LAK with a full core hole on r²SCAN geometries gives an O atom (of a hydroxyl; neighbours Ga at 1.98 Å (which has 5 O), Zn at 2.04 Å (5 O), Ga at 2.26 Å (5 O); H at 0.967 Å; 0.97 Å from the defect) at interstitial H (charge +1; as a hydroxyl; nearest metals Zn at 2.4 Å, Ga at 2.6 Å, Ga at 2.6 Å, In at 3.1 Å and Zn at 3.2 Å) in low-density amorphous InGaZnO4 (5.53 g/cm³) (spectral broadening 1 eV, measured ZnO peak used as the energy calibration standard) (remark: not checked against measurements; a learned potential made the glass) an absolute height of the 1st of 3 peaks in the oxygen K-edge absorption spectrum of 1.30 Mb, a σ_abs at O K-edge peak 2 of 3 of 0.86 Mb and an oxygen K-edge X-ray absorption cross section at peak 3 of 3 of 0.40 Mb.